Calculated properties

| formula | space group | system | theory | average coefficient of linear thermal expansion between 300 K and 1600 K from MD simulations using a universal machine-learning potential [ppm/K] |
|---|---|---|---|---|
| CuTaO3 | C2/m | temperature: 1600 | PET-MAD, by classical dynamics | 3.5 |
| Zr4CuN2 | Cmcm | temperature: 1600 | PET-MAD, by classical dynamics | 9.8 |
| Hf₂Co₃Ni₄ | No. 12 | temperature: 1600 | PET-OMat, by classical dynamics | 13.4 |
| Sr₂LaSbO₆ | No. 14 | temperature: 1600 | PET-MAD, by classical dynamics | 10.7 |
| α-Nb₂C | No. 62 | temperature: 1600 | PET-MAD, by classical dynamics | 5.7 |
| SrLaNi₈B₂ | No. 191 | temperature: 1600 | PET-MAD, by classical dynamics | 14.0 |
| HfZr5C6 | C2/m | temperature: 1600 | PET-MAD, by classical dynamics | 7.1 |
| Zr5CN4 | R-3m | temperature: 1600 | PET-MAD, by classical dynamics | 8.6 |
| Nb5Cu4Si4 | I4/m | temperature: 1600 | PET-MAD, by classical dynamics | 9.8 |
| Ta₅Ga₃ | No. 140 | temperature: 1600 | PET-MAD, by classical dynamics | 8.4 |
| Ta₂B | No. 140 | temperature: 1600 | PET-MAD, by classical dynamics | 6.4 |
| Ta5Al3C | P63/mcm | temperature: 1600 | PET-MAD, by classical dynamics | 8.7 |
| NdNi6Ge4 | P-6m2 | temperature: 1600 | PET-OMat, by classical dynamics | 18.6 |